Simulation summary

1. CaPtP [P-6m2], Ag substituting for Pt, 12.5% Ag: rev-vdW-DF2 density of states within about 0.4 eV of the Fermi level 0.400 states/eV per atom